Compound & Space group & Case & Theory & Remark & Result \\
\hline
AsH3 adsorption on NH2- and H-covered Si(100)-2×1, one NH2 and one H per dimer, all NH2 on the same side of the row & - & intact molecule, surface coverage 0.85 nm^-2 & r2SCAN+rVV10 & - & deformation energy of the surface 0.01 eV; E_def(adsorbate) 0.00 eV; interaction energy of the deformed adsorbate and surface -0.21 eV; non-local dispersion part of the adsorption energy -0.14 eV; ΔE_ZPE on adsorption 0.04 eV; maximum harmonic frequency of the adsorbate 2204 cm-1 \\
free-standing (01-11) film of 6 cation layers cut from hexagonal (P-3m1) La2O3 & - & 3 H2O adsorbed per side per 55 Å², (2×1) surface unit cell, indices of the 3.9 × 3.9 × 6.1 Å bulk cell & one-shot HSE06 on r2SCAN+rVV10 orbitals and geometries & not checked against measurements; sensitive to the arrangement of H; the k-mesh can miss a band edge & ionization energy averaged over both surfaces 6.19 eV; mean of the top- and bottom-surface EAs 0.75 eV; calculated energy band gap (counting any surface states) 5.44 eV \\
gas-phase reaction BCl2(OSiH3) → BCl2 + OSiH3 & - & - & ωB97M(2)//PBE0-D3(BJ) & not checked against measurements & bond dissociation enthalpy (BDE) at 298 K 627.0 kJ/mol \\
ZrN & #225 & randomly distributed substitutional Cl on N sites, 24% of N sites, equivalent to 12.0 per 100 total lattice sites & GGA-PBEsol & - & calculated density 6.94 g/cm3; volumetric strain with respect to the ideal crystal with an equal number of sites (error bar of at least 0.5 percentage points) 11.8 % \\
homogeneous gas reaction HfCl4 + SiH2 → Hf(SiH2Cl)Cl3 (bond insertion) & - & - & ωB97X-D3(BJ) & the bond is only partly broken in the product & product Hf-Cl distance for the bond that was broken 2.65 Å; Mayer bond order of the broken Hf-Cl bond in the product 0.43; newly formed Hf–Si bond distance in the product 2.65 Å; Mayer bond order of the new Hf-Si bond in the product 0.81; newly formed Si–Cl bond distance in the product 2.19 Å; Mayer bond order of the new Si-Cl bond in the product 0.84 \\
5-layer stack of WS2 in AbA BcB CbC BcB CaC stacking & - & stacking written from the bottom layer up, anion sites capitalized & rev-vdW-DF2 with spin-orbit coupling & not checked against measurements & conduction-band minimum (CBM) located 0.53 of the way from Γ to K, measured from the upper-surface vacuum level -4.436 eV; wavefunction weight on layer 1 from the bottom at the conduction band edge E_c 23 %; wavefunction weight on layer 2 from the bottom at the conduction band edge E_c 32 %; wavefunction weight on layer 3 from the bottom at the conduction band edge E_c 17 %; wavefunction weight on layer 4 from the bottom at the conduction band edge E_c 22 %; wavefunction weight on layer 5 from the bottom at the conduction band edge E_c 6 % \\
gas-phase reaction WCl6 + NH3 → WCl5(NH2) + HCl & - & - & transition-state theory on PBE0-D3(BJ) & not checked against measurements; the barrier from the reactants' complex may be much higher & log10(k′/s⁻¹), with k′ the pseudo-first-order rate constant at 100 Pa co-reactant and 200 °C -4.8; log10(k′/s⁻¹), with k′ the pseudo-first-order rate constant at 100 Pa co-reactant and 300 °C -3.5; log10(k′/s⁻¹), with k′ the pseudo-first-order rate constant at 100 Pa co-reactant and 400 °C -2.5 \\
4H-SiC & P63mc & interstitial Ir, net spin 0 μB at charge +3 and 1 μB at charge +2 & HISS & one charge is never the lowest (negative U); such values missed their lab check & lattice relaxation energy in charge state +3, starting from the relaxed structure of charge state +2 0.60 eV; Huang–Rhys S of the final charge state +3 after a vertical transition at the geometry of charge state +2 10; effective vibrational quantum ħΩ at charge +3 along the generalized coordinate Q between charge states +3 and +2 53 meV; lattice relaxation energy in charge state +2, starting from the relaxed structure of charge state +3 0.45 eV; Huang–Rhys S of the final charge state +2 after a vertical transition at the geometry of charge state +3 8.7; effective vibrational quantum ħΩ at charge +2 along the generalized coordinate Q between charge states +3 and +2 45 meV \\
Ge-Ge bond cleavage by F⁻ in the germanium cluster model Ge(GeH3)3-GeH3 in water & - & adduct-free direct pathway, 1 M etchant, 3 added explicit waters & ωB97M-V/SMD//B3LYP-D4 & this method missed its lab check; the change with temperature is unreliable; ωB97M-V's barriers for Ge and SiGe are far above those from measured etch rates & free energy of activation ΔG_act (80 °C, max. rise from reactants or any prior minimum) 180.0 kJ/mol; log10 k (Eyring, per bond, k in s⁻¹, 80 °C, 1 M etchant) -13.8 \\
bare Rh(111) & - & C atom (in C4H10AlO; bonded to H, O and 2 C) of reacted AlMe2(OiPr) (split into C4H10AlO (on Rh) and CH3 (on Rh)), coverage 1.01 per nm² & r2SCAN ΔSCF on r2SCAN+rVV10 geometries & its lab check passed, but had no case like this; other products may be lower & C 1s binding energy (referenced to the Fermi level, calibrated to one measured line) 286.19 eV \\
Ni(CH3N(CH3)CH2C(CH3)O) adsorbed on Si-terminated NiSi2(111) & - & - & rev-vdW-DF2 & - & adsorbate net charge from Bader charge analysis -1.40 e; ΔΦ upon adsorption (1 adsorbate per 1.15 nm²) -0.84 eV; maximum harmonic vibrational wavenumber of the adsorbate 3047 cm-1 \\
perovskite SrSnO3 & - & (111) film at +2% biaxial strain, space group P21/c & r2SCAN+rVV10 & not checked against measurements & strain energy relative to the unstrained cell 47.0 meV per formula unit; average in-plane stress (tensile positive) 5.7 GPa \\
rutile TiO2 with 1 Ti replaced by Te in a supercell of 8 formula units & - & stress-free, space group C2/m, the ideal rutile cell's axes a ≤ b & LDA & not checked against measurements & lattice constant a 4.598 Å; cell length b 4.598 Å; lattice constant c 2.977 Å; V per formula unit 31.46 Å3; maximum lattice angle deviation from 90° 0.4 deg \\
a-SiN:H with 20 at.% H (Si44N62H26 model) & - & reaction Si-H + H2 → Si-H + H2 of one molecule with one Si-H bond, at one 1.47 Å Si–H bond selected for a low product energy, attacked Si coordinated by 1 H and 3 N, leaving H by 1 Si & rev-vdW-DF2 on r2SCAN+rVV10 geometries & not checked against measurements; the glass is a bond-switching model & energy of the molecular precursor state relative to the gas-phase molecule plus the empty glass -0.17 eV \\
amorphous In-Ga oxide (In:Ga = 1:5) & - & O atom (bonded to 2 In and 1 Ga; 1.73 Å from the defect) at interstitial H (charge +1; as a hydroxyl; nearest metals Ga at 2.3 Å, Ga at 2.4 Å, Ga at 2.5 Å, In at 3.1 Å and In at 3.2 Å) & HSE06 on r2SCAN geometries & such values missed their lab check; a learned potential made the glass & C_Q(¹⁷O) -4.51 MHz \\
layered hexagonal ZnO alloyed with Mg (75% of the cation sublattice), flat layers imposed & - & fully relaxed, single Mg36Zn12O48 SQS & GGA-PBEsol & not checked against measurements & a 3.480 Å; c 4.244 Å \\
breaking of the Si-O bond in a cluster model of SiO2, Si(OH)2F-OSi(OH)3, on reaction with HF in the aqueous phase & - & 3 additional explicit water molecules, 1 M etchant, associative mechanism & LC-ωPBE-D3(BJ)/SMD//B3LYP-D4 & this method missed its lab check & G_rel of the reactant complex (RC) at 25 °C, with the infinitely separated reactants set to zero 9.8 kJ/mol; activation free energy from the separated reactants to the first transition state (Si–F bond formation) at 25 °C 40.0 kJ/mol; free energy of intermediate 1 (adduct) at 25 °C with respect to the separated reactants 18.3 kJ/mol; relative free energy of the second transition structure (H transfer) at 25 °C, with the sum of the isolated reactants set to zero 38.2 kJ/mol; Gibbs energy ΔG of the 2nd intermediate (addition complex) relative to the infinitely separated reactants at 25 °C 35.8 kJ/mol; Gibbs free energy of TS3 (Si-O bond cleavage) relative to the separated reactants at 25 °C 44.8 kJ/mol \\
near-interfacial V_O in model 2 of an amorphous SiO2/InGaZnO4 bilayer, both layers amorphous & - & z = 4.4 Å into a-SiO2 (z = 0 at interface 2), bonding neighbors: 2 Si & HSE06 & one site in one model; shallow levels aren't counted & lowest-formation-energy charge state with the Fermi level at the valence band edge of amorphous InGaZnO4 2 e; defect charge state with the Fermi level at the conduction band edge of amorphous InGaZnO4 0.00 e \\
pristine molybdenum (110) substrate & - & N atom (bonded to C and N, and to Mo of the surface) of intact adsorbed 1,2,4-triazole, areal coverage of 0.89 per square nanometer & PBEsol ΔSCF on r2SCAN+rVV10 geometries & its lab check passed, but had no case like this & N 1s binding energy (referenced to the Fermi level, calibrated to one measured line) 398.87 eV \\
Li on Ti's site in amorphous TiN & - & mean over sites & PBEsol on r2SCAN geometries & not checked against measurements; a learned potential made the glass; some hops end in hardly any well; sites were chosen for an easy hop of the host's atom & energy barrier for hopping into an adjacent Ti vacancy 0.16 eV; E_a(vacancy hop) − E_a(Ti self-hop), from barrier difference minus vacancy binding -0.91 eV \\
IrSi & #62 & one O atom captured by the Si monovacancy & r²SCAN & not checked against measurements & log₁₀ c_v for 50% O trapping at 100 °C (c_v in vacancies per host atom) -16.8; log₁₀ c_v for 50% O trapping at 400 °C (c_v in vacancies per host atom) -9.4; log₁₀ c_v for 50% O trapping at 800 °C (c_v in vacancies per host atom) -6.0 \\
gaseous TiCl2I⁻ & - & triplet, anion of: dichloroiodotitanium & ωB97X-D3(BJ) & - & vibrational zero-point energy 0.071 eV \\
α-cristobalite SiO2(101) surface with 4.9 single silanols/nm² & - & etch step (*O)2SiF2 + NH3(g) → (*O)SiF2(NH2) + *OH (NH3 breaking the Si-O back bond; once the site has reacted with 1 HF), lateral cell size: 1.63 nm² & RPBE//r2SCAN+rVV10 & not checked against measurements & adsorption energy E_ads before reaction (negative = exothermic) -0.40 eV; reaction energy from separated reactants to product 0.77 eV; relative energy of the product at the best site found (separated reactants as zero) 0.44 eV \\
an isolated pair of neutral O and Zr atoms & - & lowest electronic state found, spin-unrestricted & scalar-relativistic r2SCAN & - & ⟨S²⟩(R = 1 Å) 2.00; ⟨S²⟩(R = 1.1 Å) 2.00; ⟨S²⟩(R = 1.2 Å) 2.00; ⟨S²⟩(R = 1.3 Å) 2.00; ⟨S²⟩(R = 1.4 Å) 2.01; ⟨S²⟩(R = 1.5 Å) 2.01 \\
clean ruthenium (0001) surface & - & reaction C5H5* → C5H4* + H* (ligand's decomposition on a metal; following CpH → C5H5* + H), 1.01 nm² simulation cell & transition-state theory on rev-vdW-DF2//r2SCAN+rVV10 & - & log10 of k in 1/s for the activated step at a temperature of 100 °C 2.8; log10 of k in 1/s for the activated step at a temperature of 200 °C 4.9; log10 of k in 1/s for the activated step at a temperature of 300 °C 6.4; log10 of k in 1/s for the activated step at a temperature of 400 °C 7.4 \\
gas-phase dissociative ionization e⁻ + Nb(NtBu)(NEt2)3 → Nb(NtBu)(NEt2)2 + NEt2⁺ (rearranged) + 2 e⁻ & - & - & ωB97M-V//ωB97X-D3(BJ) & not checked against measurements & reaction threshold energy from thermochemistry at 0 K 8.65 eV \\
gas-phase ion-pair formation e⁻ + SiH2(NEt2) → SiH2⁻ + NEt2⁺ (rearranged) + e⁻ & - & - & ωB97M-V//ωB97X-D3(BJ) & not checked against measurements & reaction threshold energy from thermochemistry at 0 K 6.92 eV \\
a-InGaZnO4 (cooling rate 3 K/ps) & - & In atom (bonded to 5 O at 2.02 to 2.26 Å) (the higher in coupling of 2 such), pristine structure from quench run 5 & HSE06 on r2SCAN geometries & such values missed their lab check, which had only other elements; a learned potential made the glass; the sign means little, as η is near 1 & ¹¹⁵In quadrupolar coupling constant C_Q 204 MHz \\
aqueous reaction of HF with Si(OH)3–NHSiH3 (a molecular model of silicon nitride) to cleave the Si–N linkage & - & 3 additional explicit water molecules, 1 M etchant, associative mechanism & LC-ωPBE-D3(BJ)/SMD//B3LYP-D4 & this method missed its lab check; ωB97M-V's Si-N barriers are far below those from measured etch rates & free energy of activation ΔG_act (25 °C, max. rise from reactants or any prior minimum) 49.3 kJ/mol; log10 k (Eyring, per bond, k in s⁻¹, 25 °C, 1 M etchant) 4.2 \\
the aqueous oxidation of the Si-Ge bond of SiHF2-GeH3 (a cluster model of SiGe) by H2O2 & - & 3 further explicit waters, etchant at 1 mol/L, multistep oxidation & ωB97M-V/C-PCM//B3LYP-D4 & this method missed its lab check & G_rel of the reactant complex (RC) at 25 °C, with the infinitely separated reactants set to zero 24.3 kJ/mol; relative Gibbs energy of TS1 (Si-O bond forming and H transfer, 25 °C, separated reactants taken as zero) 37.7 kJ/mol; Gibbs free energy change for forming the intermediate adduct from the separated reactants at 25 °C 40.5 kJ/mol; free energy of the second transition state (formation of the Ge-O bond, cleavage of the Si-Ge and O-O bonds and hydrogen transfer) with respect to the isolated reactants at 25 °C 67.7 kJ/mol; G_rel of the product complex (25 °C, reference: infinitely separated reactants) -442.1 kJ/mol \\
one Fe atom on free-standing graphene with a six-atom hole (one ring) whose 6 rim atoms each carry one F & - & at the transition state for passing through & r2SCAN+rVV10 & - & distance from the sheet's mid-plane 1.23 Å; Bader effective charge of Fe, positive for electron loss 0.93 e; site-projected moment of Fe (Hirshfeld scheme) 2.34 Bohr magnetons; net spin moment 2 Bohr magnetons; shortest iron–carbon distance 1.88 Å; shortest iron–fluorine distance 1.91 Å \\
(Mg, Zr)-codoped w-GaN with Mg on 8.33% and Zr on 8.33% of cation sites & - & fully relaxed, single Ga40Mg4Zr4N48 SQS & LDA & the same calculation in r2SCAN+rVV10 missed its lab check & high-frequency dielectric constant perpendicular to the c axis 5.94; optical dielectric constant along the c-axis 6.14 \\